{"compound": "ZrPt2Se4Te2", "space_group": "P3m1", "method": "r²SCAN+rVV10", "ΔEf [eV/atom]": -0.72}